Crystal & System & Functional & Δμ per cell on adsorption (positive for positive end outward) [e Å] & ΔΦ$_{ads}$ [eV] & ZPVE contribution to the adsorption energy [eV] & Harmonic adsorption entropy at 250 °C and 1 bar [J/(mol K)] \\
\hline
O-terminated TiN(111) with 1 ML O on the sites of the next N layer and H on 1/3 of the O atoms & H2O adsorbed on a full inhibitor layer of trimethoxy(propyl)silane (bound by Si(nPr)(OMe)3 + H* → SiC5H13O2* + CH4O; 1.8 per nm²), slab cell with a surface area of 1.62 nm² & r²SCAN+rVV10 & -0.18 & 0.19 & 0.09 & -132 \\
bare Cu(111) & H2 adsorbed on a full inhibitor layer of CF3COOH (bound by CF3COOH → C2O2F3* + ½ H2; 6.1 per nm²), 1.48 nm² cell & r²SCAN+rVV10 & 0.05 & -0.06 & 0.16 & -121 \\